Simulation summary

crystal; system; method; surface energy per unit area [J m-2]
marcasite-type copper diselenide(110) slab; 7.9 Å thick film; PET-MAD-S 1.6 (machine-learned potential); 0.56
D019 Mg₃Sn(0001) slab; 10.3 Å thick film; DFT (PBE); 0.51